Computed values

Formula, Symmetry, Case, Method, Lowest optical phonon at the zone centre (negative if imaginary) [cm⁻¹]
tetragonal Pt₂Si, -, +2.4% biaxial strain in the (110) plane, PBEsol, 121.2
BiLiO₃, R3̄c, -, PBEsol, -172.0